Relaxed structures from a DFT study of Hf in place of Zn at the 180° domain wall on (21-30) in wurtzite ZnO

They can include metastable forms and reference structures, such as a clean host or a free molecule. Learned potentials proposed many of the starting structures, and made any amorphous part.

The defect with the wall at one place (HfO108Zn107, charge +2), relaxed in r2SCAN+rVV10:
216
Lattice="10.3901 0 0 0 8.5351 0 -0.0003 3.0373 28.6637" pbc="T T T"
O 2.882 0.249 0.394
Zn 4.908 0.249 0.396
O 8.075 0.248 0.395
Zn 10.102 0.249 0.394
O 0.284 2.056 0.75
Zn 2.312 2.055 0.754
O 5.48 2.057 0.752
Zn 7.507 2.055 0.757
O 2.887 5.741 1.465
Zn 4.911 5.736 1.467
O 8.08 5.74 1.468
Zn 10.105 5.736 1.465
O 0.311 7.558 1.791
Zn 2.283 7.56 1.777
O 5.506 7.559 1.793
Zn 7.478 7.56 1.781
O 2.91 2.688 2.503
Zn 4.879 2.683 2.487
O 8.103 2.688 2.507
Zn 10.073 2.682 2.483
Zn 2.284 4.513 2.835
Zn 7.479 4.513 2.841
O 0.314 4.504 2.852
O 5.509 4.506 2.857
Zn 4.878 8.173 3.541
Zn 10.072 8.171 3.538
O 2.91 8.175 3.553
O 8.104 8.175 3.56
O 0.312 1.459 3.903
Zn 2.281 1.462 3.889
O 5.507 1.462 3.909
Zn 7.475 1.463 3.896
O 2.91 5.124 4.612
Zn 4.879 5.122 4.598
O 8.103 5.123 4.622
Zn 10.071 5.12 4.59
Zn 2.283 6.951 4.933
Zn 7.477 6.952 4.941
O 0.311 6.945 4.957
O 5.506 6.949 4.961
Zn 4.877 2.072 5.645
Zn 10.07 2.067 5.636
O 2.907 2.075 5.666
O 8.101 2.075 5.677
O 0.309 3.893 6.011
Zn 2.279 3.9 5.983
O 5.503 3.899 6.023
Zn 7.471 3.902 5.998
O 2.902 7.561 6.719
Zn 4.872 7.561 6.693
O 8.097 7.561 6.731
Zn 10.066 7.555 6.687
Zn 2.273 0.85 7.037
Zn 7.464 0.851 7.047
O 0.303 0.845 7.069
O 5.496 0.852 7.08
Zn 4.865 4.516 7.747
Zn 10.056 4.512 7.725
O 2.896 4.515 7.771
O 8.09 4.514 7.793
O 0.294 6.331 8.129
Zn 2.266 6.339 8.086
O 5.489 6.341 8.135
Zn 7.457 6.342 8.102
O 2.884 1.465 8.832
Zn 4.854 1.464 8.802
O 8.077 1.464 8.848
Zn 10.042 1.457 8.781
Zn 2.258 3.289 9.125
Zn 7.438 3.288 9.146
O 0.285 3.282 9.173
O 5.475 3.293 9.194
Zn 10.04 6.949 9.84
O 2.872 6.947 9.883
O 8.075 6.949 9.906
Zn 4.842 6.957 9.854
O 0.278 8.777 10.231
Zn 2.253 8.771 10.189
Zn 7.428 8.771 10.205
O 5.465 8.784 10.252
Zn 10.003 3.954 10.824
O 2.848 3.917 10.927
Zn 4.824 3.924 10.902
O 8.055 3.897 10.969
O 0.254 5.732 11.322
Zn 2.233 5.745 11.26
O 5.452 5.738 11.303
Zn 7.414 5.735 11.27
Zn 9.999 9.334 11.93
O 2.846 9.374 11.995
Zn 4.824 9.373 11.983
O 8.047 9.401 12.018
Zn 2.317 2.666 12.271
Zn 7.333 2.66 12.268
O 0.251 2.693 12.35
O 5.396 2.697 12.373
O 2.839 6.353 13.046
Zn 4.817 6.359 13.03
Zn 10.001 6.44 13.003
O 8.05 6.32 13.068
O 0.251 8.225 13.429
Zn 2.233 8.181 13.408
O 5.449 8.174 13.416
Zn 7.408 8.157 13.394
O 2.713 3.294 14.113
Zn 4.754 3.303 14.118
O 8.103 3.289 14.114
Hf 10.08 3.313 14.127
O 5.407 5.117 14.466
O 0.263 5.164 14.48
Zn 2.333 5.191 14.496
Zn 7.349 5.179 14.491
Zn 10.019 8.732 15.223
O 2.868 8.758 15.174
Zn 4.852 8.763 15.193
O 8.061 8.778 15.157
Zn 7.37 2.01 15.522
O 0.247 2.084 15.532
O 5.375 2.094 15.51
Zn 2.43 2.04 15.586
O 2.848 5.735 16.248
O 8.076 5.723 16.197
Zn 4.89 5.766 16.255
Zn 10.085 5.825 16.325
Zn 7.489 7.537 16.592
O 0.294 7.601 16.606
Zn 2.332 7.558 16.628
O 5.469 7.569 16.581
O 7.527 2.667 17.333
O 2.358 2.669 17.386
Zn 5.498 2.699 17.421
Zn 0.377 2.698 17.511
O 4.943 4.511 17.733
O 10.134 4.494 17.715
Zn 2.931 4.49 17.791
Zn 8.093 4.469 17.754
O 7.548 8.163 18.422
Zn 0.342 8.184 18.523
O 2.353 8.172 18.457
Zn 5.526 8.171 18.486
Zn 2.969 9.979 18.834
O 4.929 9.995 18.777
Zn 8.125 9.989 18.779
O 10.101 9.994 18.79
Zn 0.341 5.121 19.516
O 2.307 5.118 19.49
Zn 5.55 5.123 19.514
O 7.519 5.116 19.466
O 4.915 6.942 19.835
O 10.104 6.937 19.838
Zn 2.949 6.939 19.874
Zn 8.133 6.946 19.853
O 2.307 10.609 20.542
O 7.513 10.604 20.52
Zn 0.34 10.606 20.595
Zn 5.547 10.61 20.577
Zn 2.941 3.896 20.926
O 4.908 3.898 20.881
Zn 8.131 3.894 20.912
O 10.1 3.896 20.882
Zn 0.337 7.55 21.633
O 2.305 7.557 21.598
Zn 5.534 7.557 21.627
O 7.501 7.554 21.586
O 4.901 9.383 21.939
O 10.093 9.374 21.948
Zn 2.931 9.383 21.975
Zn 8.122 9.382 21.961
O 7.496 4.508 22.64
Zn 0.33 4.506 22.671
O 2.3 4.511 22.65
Zn 5.526 4.507 22.669
Zn 2.928 6.336 23.026
O 4.897 6.332 22.998
Zn 8.12 6.335 23.018
O 10.09 6.328 23.001
Zn 0.326 9.989 23.731
O 2.297 9.995 23.709
Zn 5.522 9.992 23.726
O 7.493 9.993 23.7
O 4.895 3.285 24.047
O 10.089 3.282 24.047
Zn 2.927 3.286 24.069
Zn 8.12 3.286 24.062
Zn 0.328 6.943 24.775
O 2.297 6.946 24.763
Zn 5.524 6.944 24.773
O 7.493 6.944 24.758
Zn 2.928 8.77 25.124
O 4.896 8.768 25.109
Zn 8.121 8.77 25.119
O 10.09 8.766 25.112
Zn 0.326 3.893 25.823
O 2.296 3.902 25.811
Zn 5.522 3.894 25.823
O 7.493 3.901 25.807
Zn 2.928 5.724 26.18
O 4.897 5.719 26.163
Zn 8.122 5.724 26.177
O 10.091 5.717 26.163
Zn 0.328 9.382 26.884
O 2.3 9.385 26.874
Zn 5.524 9.383 26.883
O 7.495 9.384 26.871
Zn 2.897 11.207 27.196
O 4.921 11.202 27.198
Zn 8.09 11.207 27.195
O 10.115 11.201 27.197
O 7.523 6.349 27.915
Zn 0.3 6.352 27.908
O 2.327 6.351 27.915
Zn 5.496 6.352 27.909
Zn 2.901 8.159 28.267
O 4.928 8.159 28.271
Zn 8.093 8.159 28.267
O 10.12 8.159 28.27

The defect with the wall at one place (HfO108Zn107, charge +2), relaxed in r2SCAN+rVV10:
216
Lattice="10.3901 0 0 0 8.5351 0 -0.0003 3.0373 28.6637" pbc="T T T"
O 2.885 0.248 0.395
Zn 4.911 0.25 0.398
O 8.078 0.247 0.396
Zn 10.105 0.249 0.396
O 0.287 2.058 0.749
Zn 2.314 2.055 0.752
O 5.483 2.059 0.751
Zn 7.509 2.055 0.755
O 2.889 5.74 1.466
Zn 4.913 5.736 1.469
O 8.082 5.739 1.469
Zn 10.107 5.735 1.467
O 0.312 7.557 1.792
Zn 2.285 7.559 1.777
O 5.508 7.559 1.795
Zn 7.48 7.559 1.781
O 2.91 2.687 2.502
Zn 4.88 2.682 2.486
O 8.104 2.687 2.507
Zn 10.073 2.681 2.482
Zn 2.284 4.511 2.836
Zn 7.479 4.512 2.843
O 0.314 4.503 2.854
O 5.509 4.504 2.859
Zn 4.877 8.172 3.543
Zn 10.07 8.17 3.539
O 2.909 8.173 3.554
O 8.102 8.173 3.561
O 0.31 1.458 3.902
Zn 2.28 1.461 3.887
O 5.505 1.461 3.909
Zn 7.474 1.462 3.895
O 2.908 5.123 4.613
Zn 4.876 5.12 4.599
O 8.101 5.121 4.624
Zn 10.069 5.118 4.591
Zn 2.28 6.949 4.933
Zn 7.474 6.95 4.942
O 0.308 6.943 4.958
O 5.504 6.947 4.963
Zn 4.873 2.071 5.644
Zn 10.066 2.066 5.635
O 2.904 2.074 5.665
O 8.097 2.074 5.676
O 0.305 3.891 6.012
Zn 2.275 3.898 5.984
O 5.499 3.897 6.025
Zn 7.467 3.9 6
O 2.897 7.56 6.719
Zn 4.867 7.559 6.694
O 8.092 7.559 6.733
Zn 10.061 7.553 6.688
Zn 2.268 0.849 7.034
Zn 7.458 0.85 7.047
O 0.297 0.844 7.067
O 5.491 0.85 7.078
Zn 4.859 4.514 7.748
Zn 10.049 4.511 7.724
O 2.889 4.513 7.771
O 8.083 4.512 7.796
O 0.288 6.329 8.13
Zn 2.26 6.337 8.085
O 5.482 6.339 8.136
Zn 7.449 6.34 8.103
O 2.876 1.465 8.828
Zn 4.846 1.464 8.8
O 8.069 1.465 8.847
Zn 10.034 1.458 8.778
Zn 2.25 3.289 9.126
O 0.277 3.282 9.174
O 5.466 3.292 9.197
Zn 7.43 3.288 9.15
Zn 10.03 6.948 9.839
O 2.862 6.945 9.883
O 8.065 6.949 9.907
Zn 4.833 6.954 9.855
O 0.269 8.776 10.227
Zn 2.243 8.77 10.183
O 5.455 8.782 10.247
Zn 7.418 8.771 10.202
Zn 9.988 3.957 10.822
O 2.839 3.917 10.927
Zn 4.815 3.924 10.905
O 8.042 3.898 10.975
O 0.243 5.733 11.322
Zn 2.222 5.744 11.26
O 5.442 5.738 11.306
Zn 7.403 5.738 11.274
Zn 9.985 9.336 11.922
O 2.833 9.376 11.987
Zn 4.811 9.372 11.976
O 8.035 9.403 12.013
O 0.238 2.695 12.348
Zn 2.308 2.667 12.273
Zn 7.322 2.662 12.281
O 5.382 2.695 12.377
O 2.825 6.351 13.047
Zn 4.806 6.355 13.037
Zn 9.989 6.438 13.006
O 8.036 6.329 13.074
O 0.237 8.229 13.422
Zn 2.22 8.182 13.395
O 5.434 8.175 13.411
Zn 7.393 8.17 13.394
O 2.694 3.287 14.116
Zn 4.733 3.298 14.119
O 8.095 3.29 14.116
Hf 10.066 3.311 14.123
O 5.39 5.111 14.469
O 0.244 5.16 14.476
Zn 2.313 5.185 14.488
Zn 7.329 5.172 14.478
Zn 9.998 8.713 15.214
O 2.852 8.761 15.16
Zn 4.832 8.765 15.181
O 8.045 8.791 15.155
O 0.259 2.078 15.54
O 5.408 2.092 15.513
Zn 2.329 2.028 15.601
Zn 7.348 2.026 15.602
O 2.874 5.725 16.246
O 8.07 5.709 16.204
Zn 4.854 5.744 16.287
Zn 10.019 5.801 16.368
Zn 7.466 7.541 16.565
O 0.282 7.583 16.591
Zn 2.321 7.556 16.602
O 5.451 7.567 16.566
O 2.852 2.682 17.307
Zn 4.89 2.717 17.32
O 8.086 2.683 17.252
Zn 10.1 2.725 17.407
O 0.291 4.525 17.63
O 5.473 4.518 17.64
Zn 2.329 4.504 17.679
Zn 7.493 4.488 17.654
O 2.361 8.162 18.435
O 7.548 8.152 18.402
Zn 0.35 8.183 18.5
Zn 5.52 8.176 18.464
O 4.957 9.991 18.786
Zn 8.1 9.954 18.821
O 10.133 9.979 18.814
Zn 2.939 9.96 18.856
O 2.353 5.123 19.504
Zn 5.534 5.129 19.545
O 7.556 5.117 19.48
Zn 0.344 5.133 19.561
O 4.93 6.949 19.828
Zn 8.144 6.942 19.841
O 10.117 6.945 19.832
Zn 2.963 6.941 19.863
O 7.52 10.607 20.531
Zn 0.358 10.606 20.591
O 2.323 10.609 20.553
Zn 5.552 10.608 20.568
Zn 2.956 3.898 20.922
O 4.922 3.895 20.888
Zn 8.143 3.898 20.907
O 10.113 3.892 20.889
Zn 0.351 7.56 21.629
O 2.319 7.562 21.59
Zn 5.551 7.564 21.622
O 7.518 7.559 21.577
O 4.916 9.386 21.943
Zn 2.948 9.381 21.985
Zn 8.138 9.383 21.971
O 10.107 9.38 21.953
O 7.511 4.509 22.641
Zn 0.346 4.508 22.679
O 2.313 4.512 22.65
Zn 5.543 4.51 22.676
Zn 2.94 6.338 23.018
O 4.911 6.336 22.991
Zn 8.133 6.338 23.011
O 10.104 6.332 22.995
Zn 0.338 9.993 23.735
O 2.309 9.998 23.714
Zn 5.534 9.995 23.729
O 7.504 9.996 23.705
Zn 2.938 3.29 24.07
O 4.907 3.288 24.05
Zn 8.132 3.289 24.064
O 10.101 3.285 24.051
Zn 0.339 6.946 24.77
O 2.308 6.947 24.757
Zn 5.534 6.947 24.769
O 7.503 6.946 24.752
Zn 2.938 8.77 25.126
O 4.906 8.77 25.11
Zn 8.131 8.77 25.122
O 10.099 8.767 25.114
Zn 0.335 3.897 25.827
O 2.305 3.905 25.811
Zn 5.531 3.897 25.826
O 7.501 3.904 25.808
Zn 2.935 5.727 26.177
O 4.905 5.723 26.16
Zn 8.129 5.727 26.174
O 10.099 5.721 26.16
Zn 0.335 9.384 26.887
O 2.307 9.386 26.875
Zn 5.53 9.385 26.885
O 7.502 9.385 26.872
Zn 2.903 11.208 27.196
O 4.928 11.204 27.2
Zn 8.097 11.208 27.196
O 10.121 11.203 27.199
O 7.528 6.35 27.913
Zn 0.305 6.354 27.907
O 2.332 6.351 27.913
Zn 5.502 6.354 27.908
Zn 2.906 8.159 28.267
O 4.933 8.161 28.272
Zn 8.098 8.159 28.268
O 10.124 8.16 28.271
